* ordered AlP₀.₅As₀.₅ (#160), +1.5% strain along [11-20], no Poisson relaxation: SevenNet-l3i5+D3(BJ) (machine-learned potential) energy relative to the unstrained cell 2.183 meV/atom, uniaxial stress, positive in tension 2.153 GPa
* LaLuO3 (P3m1), +0.8% uniaxial strain along [0001]: DFT-PBE energy relative to the unstrained cell 0.253 meV/atom, uniaxial stress, positive in tension 0.852 GPa
* ordered Hg₀.₅Zn₀.₅S₀.₆₂₅Se₀.₃₇₅ (#8), ε_[100] = +3%, uniaxial: MACE-MPA-0 (machine-learned potential) energy relative to the unstrained cell 4.119 meV/atom, uniaxial stress, positive in tension 1.807 GPa
* ordered W₀.₅Mo₀.₅ (#67), (010) in-plane biaxial strain of -2%: MACE-MPA-0 (machine-learned potential) energy relative to the unstrained cell 22.74 meV/atom, mean in-plane stress, positive in tension -12.02 GPa
* ordered Mg₀.₇₅Zn₀.₂₅O (#25), +1.5% biaxial strain parallel to (010), zero out-of-plane strain: DFT-PBEsol energy relative to the unstrained cell 4.410 meV/atom, mean in-plane stress, positive in tension 4.376 GPa
* Bi6Te5Se (P3m1), -1% uniaxial strain along [1-100]: GFN1-xTB (tight binding) energy relative to the unstrained cell 0.325 meV/atom, uniaxial stress, positive in tension -0.352 GPa
* barium monosilicide (#63), (001) in-plane biaxial strain of +3%: SevenNet-0 (machine-learned potential) energy relative to the unstrained cell 8.311 meV/atom, mean in-plane stress, positive in tension 1.415 GPa
* ordered Hf₀.₅Zr₀.₅NiSn (#160), (11-20) in-plane biaxial strain of +3%: MACE-MPA-0 (machine-learned potential) energy relative to the unstrained cell 23.65 meV/atom, mean in-plane stress, positive in tension 6.206 GPa